CrAuSe4 (P2/m) / PBEsol / bulk modulus: 43 GPa